gas-phase ion-pair formation e⁻ + V(NtBu)H3 → V(NtBu)H2⁺ (rearranged) + H⁻ + e⁻ / CCSD(T)//ωB97X-D3(BJ) (remark: not checked against measurements; some of this molecule's thresholds have a large triples correction) / thermochemical threshold energy at 0 K 8.20 eV
the reaction Mo(N(CH3)2)4* → Mo(N(CH3)2)3* + N(CH3)2* on Mo/Si-terminated tetragonal MoSi2(110) / RPBE//rev-vdW-DF2 / activation barrier from the adsorbed reactant 0.58 eV / energy of the transition state relative to the gas-phase reactant -0.03 eV
amorphous InGaZnO$_4$ with 6.9 OH groups/nm², C atom (in C12H33HfN4; bonded to 2 H, N and C; one of 4 alike) of reacted Hf(NEtMe)4 (turned into C12H33HfN4 (with H from the slab, on Ga and O)), θ = 0.43 nm⁻² / r2SCAN ΔSCF on r2SCAN+rVV10 geometries (remark: its lab check passed, but had no case like this; one small patch, and a learned potential made the glass; the surface is metastable, as it has a lower form; other products may be lower) / core-level C 1s binding energy (from the vacuum level of the adsorbate-free surface, calibrated to one measured line) 290.30 eV
clean Ir(111), surface Ir atom (bonded to 9 Ir, and to N of the adsorbate; 0.2 Å above the adsorbate-free surface's top heavy atom; one of 2 alike) beside intact adsorbed HfCp(NMe2)3, θ = 0.98 nm⁻² / r2SCAN+rVV10 (remark: partly dissociated, with a bond stretched by over 18%) / shortest bond length Ir-Ir 2.69 Å / longest bond length Ir-Ir 2.82 Å / bond length Ir-N (to the adsorbate) 2.15 Å
SiC (P6$_3$mc), Ta dopant on the Si sublattice at the C core of the 90° Shockley partial on the basal plane, 4H polytype, Burgers vector 1/3⟨1-100⟩, line along ⟨11-20⟩, glide plane (0001), core structure: glide set, with the single-period reconstruction, one defect per 12.3 Å of line / HSE06 on r2SCAN geometries (remark: not checked against measurements) / most stable charge state (at the core, Fermi level at mid-gap) 0.00 e / most stable charge state (in the bulk, Fermi level at mid-gap) 1 e / transition level above the bulk valence band (+1/0, at the core) 1.56 eV / transition level above the bulk valence band (0/-1, at the core) 1.72 eV / transition level above the bulk valence band (+1/0, in the bulk) 2.51 eV / transition level above the bulk valence band (0/-1, in the bulk) 3.13 eV
amorphous SiO$_2$ with 4.1 OH/nm², band of the skeletal bend at CH bonded to two C and Hf (mixed with the skeletal bend at Hf bonded to five C and three O; bend of CH bonded to two C and Hf; 2 modes per cell) at the reacting site after the step O-H* + (O)2Hf(C5H5)(NMe2)* → (O)3Hf(C5H5)* + HNMe2 (earlier: HfCp(NMe2)3 binds at O-H and loses NMe2 as HNMe2, then the grafted group loses NMe2 as HNMe2 to another O-H), simulation cell of 1.5 nm² / DFT (PBEsol) (remark: not checked against measurements; one small patch, and a learned potential made the glass; the product may have lower forms; rough, from few k-points) / infrared intensity (per cell, summed over both in-plane directions) 3.4 km/mol
a 3-atom Pt cluster on bare TiC(100), lowest form found, unreacted with the surface / DFT (PBEsol) (remark: the same calculation in r2SCAN+rVV10 missed its lab check; the program warned about an electronic state) / binding energy per atom against free atoms (positive if bound) 5.66 eV
Ti$_5$Si$_3$(0001) slab with one Mo atom substituted at the Ti site 0.2 Å below its Si/Ti-terminated surface / RPBE on rescaled rev-vdW-DF2 geometries (remark: the same calculation in rev-vdW-DF2 missed its lab check on pure metals) / substitution energy (Mo taken from solid Mo, Ti returned to solid Ti) 0.58 eV / segregation energy (from the like site 5.1 Å deep, negative if this site is favored) -0.15 eV
hydroxylated monoclinic HfO2(001), with 7.6 bridging OH per nm², then modified (added HF: 0.9 per nm²), recoil ejection of F from the surface, 8.409 eV F recoil perpendicular to and away from the surface, site 0.08 Å below the outermost atom, 1 F–Hf surface bond, cell area 1.06 nm², 0 K, one run / r2SCAN molecular dynamics (remark: the fragment may still share charge with the slab where its flight was stopped) / force pulling the F back (at 50.67 fs) 0.69 eV/Å
adsorbed H atom on C-precovered Rh(211), C precoverage 5.6 × 10¹⁴ cm⁻², A = 1.07 nm² / rev-vdW-DF2 (remark: the layer rearranges into a lower form than its reference) / net Bader charge on the adsorbate -0.18 e / work function change on adsorption 0.04 eV / highest harmonic wavenumber of the adsorbate 1168 cm-1
Hf (P63/mmc), interstitial Fe / r2SCAN meta-GGA / magnetic moment of Fe 0 μB / relaxation volume 14.7 Å³ / shortest Fe-Hf distance 2.38 Å
the reaction H2O* → OH* + H* on Ru(10-15) precovered with 2.4 Me-amd per nm², 1.69 nm² cell, Me-amd: N,N'-dimethylacetamidinate / harmonic transition-state theory on rev-vdW-DF2 (remark: this method missed its lab check on clean surfaces' barriers) / log10 of the forward rate constant in s⁻¹ (200 °C) 7.8 / log10 of the forward rate constant in s⁻¹ (300 °C) 8.7 / log10 of the forward rate constant in s⁻¹ (400 °C) 9.3 / log10 of the backward rate constant in s⁻¹ (300 °C, per site at unit coverages) 2.0
aqueous-phase [Sb(H$_3$SiO$_4$)$_2$(OH)(H$_2$O)], seesaw, singlet, ligand bound by 2 O, protonated at O ×6; ligand, in any protonation state: silicate / B3LYP-D4/C-PCM with no outer waters / highest harmonic wavenumber 3815 cm-1
wurtzite AlN (P63mc), Mg on Al's site next to interstitial H, net spin 0 μB at charge 0 and 1 μB at charge -1, in a metastable form at charge -1 / r2SCAN meta-GGA (remark: one charge is never the lowest (negative U); one vibration describes it poorly; from an extrapolated curve; such barriers missed their lab check, and real ones can be far lower) / classical capture barrier from the configuration-coordinate curves (electron capture at charge 0) 0.59 eV / Marcus capture barrier (electron capture at charge 0) 0.49 eV
W/Cu(111) (single W adatom, 0.25 ML N) / RPBE (remark: the same calculation in r2SCAN+rVV10 missed its lab check on metal adatoms; the adatom is metastable, as it's lower once it enters or rearranges the surface; the added element's arrangement is assumed) / adsorption energy from the free atom (negative if bound) -9.603 eV
HI* → H* + I* on N(CH$_3$)$_2$-precovered Mo(110) (4.5 N(CH$_3$)$_2$/nm²), A = 1.12 nm² / harmonic transition-state theory on r2SCAN+rVV10//rev-vdW-DF2 (remark: the same calculation in rev-vdW-DF2 missed its lab check on clean surfaces' barriers; the layer rearranges into a higher form than its reference, and a lower one may exist; any barrier to entering the layer is left out; the saddle is mainly another motion than the bond's breaking) / log10 of the reaction probability per collision from the gas (300 °C, if the layer doesn't block it) -0.3
surface reaction HF(a) → F(a) + H(a) over Al-terminated Al$_3$Ti(110) precovered by F at 15.0 per nm², A = 1.4 nm² / r2SCAN+rVV10//rev-vdW-DF2 (remark: the same calculation in rev-vdW-DF2 missed its lab check on clean surfaces' barriers; the surface itself rearranges; the layer rearranges into a higher form than its reference, and a lower one may exist; an adsorbed state may be short-lived; the layer has a lower arrangement that the search missed; the barrier may be too high, as the path starts above the reactants' lowest state; counts from the reactant's rearranged layer; the top may be too high, as its layer is in a higher form than the reactant's; may include a further rebuilding of the surface; a lower path, on which other bonds change too, may exist; the saddle is mainly another motion than the bond's breaking) / reverse activation barrier from the separately adsorbed products 3.55 eV
gaseous Ir(hfac)(cod), name: (1,5-cyclooctadiene)(hexafluoroacetylacetonato)iridium / G0W0@ωB97X-D3(BJ)//ωB97X-D3(BJ) (remark: not checked against measurements) / binding energy of occupied level 43 (counted from the highest, with levels of like energy grouped) 32.7 eV / binding energy of occupied level 44 (counted from the highest, with levels of like energy grouped) 38.3 eV / binding energy of occupied level 45 (counted from the highest, with levels of like energy grouped) 41.0 eV
dissociation of adsorbed Al(CH$_3$)F into Al(CH$_3$)* and F* on Al-terminated Ni$_2$Al$_3$(10$\bar{1}$1) / rev-vdW-DF2 / Al-F distance in the transition state (breaking bond) 2.77 Å / magnitude of the transition state's imaginary frequency (rigid slab) 99 cm-1 / zero-point correction to the forward barrier -0.02 eV
bilayer of GaSe-type Ga2SSe (Se-Ga-Ga-S from the bottom) on GaSe in AbbA CbbC stacking, stacking written from the bottom layer up, anion sites capitalized, lattice mismatch fully accommodated by strain / rev-vdW-DF2 with spin-orbit coupling (remark: not checked against measurements) / valence band maximum relative to the vacuum above (at 0.17 of the way from Γ to K) -5.948 eV / share of the valence band maximum on layer 1 from the bottom 47 % / share of the valence band maximum on layer 2 from the bottom 53 % / conduction band minimum relative to the vacuum above (at Γ) -4.508 eV / share of the conduction band minimum on layer 1 from the bottom 31 % / share of the conduction band minimum on layer 2 from the bottom 69 %
molecular O$_2$ trapped interstitially in an amorphous In/Ga/Zn oxide, In:Ga:Zn = 3:1:2, at a site beside a void where it rests at charge 0 as a triplet O$_2$ molecule, O–Zn bonds of 2.27 Å and 2.13 Å, Fermi level at the conduction band minimum, against O$_2$ gas / r2SCAN meta-GGA (remark: a learned potential made the glass; not checked against measurements, and a related check on crystals missed; without dispersion; one site in one model; in a larger cell the conduction band may take its electrons; includes a lasting rearrangement of the glass) / formation energy (charge -2) 0.17 eV
an O vacancy with added N near the interface of amorphous SiO2 on β-Ga2O3(-201), 1.0 Å into the β-Ga2O3 from interface 1 / HSE06 hybrid DFT (remark: one site in one model; this method missed its lab check) / isotropic N-14 hyperfine coupling of the atom with the most spin (charge state 0) 30.0 MHz
TaLiO$_3$ (R3c), isostructural with LiNbO$_3$, stretched biaxially to equal strains in the (0001) plane, thickness free to change / r2SCAN meta-GGA (remark: not checked against measurements; the structure may change to another form before the highest stress; the functionals may not fail in the same way; in r2SCAN an instability sets in before the peak) / ideal biaxial strength (first peak of the true stress) 26.8 GPa / engineering biaxial strain at the peak stress 22 % / ratio of the ideal strength to the biaxial modulus 0.106
(0001)-oriented hexagonal La$_2$O$_3$ with a hydroxylated surface (OH coverage: 10.0 nm⁻²), band of the O-H stretch of hydrogen-bonded OH bonded to Hf and two La (one mode per cell) at the reacting site after the step O-HfCl3* + H2O → O-HfCl2(OH)* + HCl (earlier: HfCl4 binds at O-H and loses Cl as HCl), simulation cell of 1.2 nm² / rev-vdW-DF2 (remark: such values missed their lab check in r2SCAN+rVV10; one of several forms of this termination; the product may have lower forms) / harmonic wavenumber 3378 cm-1
diamond cubic Si (Fd$\bar{3}$m), Sb–Au complex (Sb$_\text{Si}$–Au$_\text{Si}$), charge -1, spin 1/2, about Cs symmetry, nucleus: Si with 3 Si at 2.32 to 2.33 Å and 1 Au at 2.35 Å, 2.35 Å from the atom with the most spin / PBEsol on HSE06 geometries (remark: rough, as it's sensitive to the k-mesh; the isotropic part lacks core polarization) / isotropic ²⁹Si hyperfine coupling a 9.69 MHz / axial ²⁹Si hyperfine coupling b (A∥ = a + 2b) 0.04 MHz
amorphous In-Ga-Zn-O (In:Ga:Zn = 2:1:1), O atom (bonded to 3 Ga; 2.57 Å from the defect) at an O vacancy (charge +2; the missing O was bonded to 1 In, 2 Ga and 1 Zn; nearest metals Ga at 2.1 Å, Ga at 2.3 Å, In at 2.7 Å, Ga at 3.0 Å and Zn at 3.0 Å) / LAK on r2SCAN geometries (remark: such values missed their lab check; a learned potential made the glass; includes a lasting rearrangement of the glass) / quadrupole coupling C_Q of ¹⁷O 5.33 MHz
clean W(110), band of the symmetric Mo-C stretch of C bonded to Mo and O (one mode per cell) at the reacting site after the step Mo(CO)6 → Mo(CO)5* + CO*, simulation cell of 1.1 nm² / DFT (PBEsol) (remark: not checked against measurements; the product may have lower forms) / infrared intensity (per cell, field normal to the surface) 4.6 km/mol
amorphous In-Ga-O with In:Ga = 1:5, Ga atom (bonded to 4 O; to 5 O without the defect; 3.85 Å from the defect) at an O vacancy holding one H (charge -1; as H on metal; the missing O was bonded to 3 Ga; nearest metals Ga at 2.0 Å, Ga at 2.2 Å, Ga at 2.2 Å, Ga at 3.4 Å and In at 3.5 Å) / r2SCAN meta-GGA (remark: such values missed their lab check; a learned potential made the glass; it may ionize in a larger cell; metals trap two of the electrons, and in HSE06 such forms are almost never as stable as charge +1) / quadrupole coupling C_Q of ⁷¹Ga 29.9 MHz / field-gradient asymmetry η 0.24
NbSi$_2$ (P6$_2$22), self-supporting film (orientation (10$\bar{1}$0), thickness 1.2 nm), 17-layer slab, Si-terminated on both sides, outermost Si–Si interlayer spacing 0.66 Å before relaxation, transport along [1$\bar{2}$10] at 300 K / PBEsol on rescaled r2SCAN geometries (remark: not checked against measurements) / ballistic conductance per width (Fermi level shifted by -0.2 eV) 3.38 G₀/nm / ballistic conductance per width (Fermi level shifted by -0.1 eV) 3.70 G₀/nm / ballistic conductance per width (Fermi level shifted by +0.1 eV) 4.07 G₀/nm / ballistic conductance per width (Fermi level shifted by +0.2 eV) 3.89 G₀/nm
α-Al$_2$O$_3$, Ta dopant on an Al site (Ta$_\text{Al}$), charge -3, spin 1/2, about C1 symmetry, nucleus: O with 3 Al at 1.75 to 1.89 Å and 1 Ta at 2.10 Å, 2.1 Å from the atom with the most spin / PBEsol on HSE06 geometries (remark: this charge is never the stable one) / isotropic ¹⁷O hyperfine coupling a 0.45 MHz / axial ¹⁷O hyperfine coupling b (A∥ = a + 2b) -7.74 MHz / quadrupole coupling eQVzz/h of ¹⁷O 2.53 MHz / net spin on the atom (in its Voronoi cell) 0.068 electrons
reaction ScCp2Cl(g) + 5/2 Si2Cl6(g) → ScSi(s) + 4 SiCl4(g) + 5 C2H2(g) / RPBE//rev-vdW-DF2 (remark: this method missed its lab check, putting depositions too far uphill) / electronic reaction energy 10.95 eV / reaction free energy with each gas at 1 bar (200 °C) 6.42 eV / reaction free energy with each gas at 1 bar (300 °C) 5.59 eV / reaction free energy with each gas at 1 bar (400 °C) 4.77 eV
monoclinic ZrO$_2$ (P2$_1$/c), Ti–C complex (Ti$_\text{Zr}$–C$_\text{O}$), minimum-energy configuration at every charge state / HSE06 hybrid DFT (remark: its two charges lie on unlike sites or axes; not checked against measurements) / transition level above valence band (+4/+2) 2.49 eV / pressure coefficient of the transition level's height above the valence band (+4/+2) -35 meV/GPa / pressure coefficient of the transition level's depth below the conduction band (+4/+2) 32 meV/GPa